Simulation summary

* amorphous InGaZnO4, In atom (bonded to 5 O; 3.23 Å from the defect) at an O vacancy (charge +2; the missing O was bonded to 1 In, 1 Ga and 1 Zn; nearest metals In at 2.2 Å, Ga at 2.4 Å, Zn at 2.7 Å, Zn at 2.8 Å and In at 3.2 Å): HSE06 on r2SCAN geometries (remark: such values missed their lab check, which had only other elements; a learned potential made the glass) quadrupole coupling C_Q of ¹¹⁵In -237 MHz